Calculated properties

BaInBi (space group P3m1, no. 156), (01-11) surface by r2SCAN+rVV10 (remark: may be polar) -> specific surface energy 0.5 J m-2
Hf₂Mn₃Al (space group R-3m, no. 166), (20-25) surface by r2SCAN meta-GGA -> specific surface energy 2.2 J m-2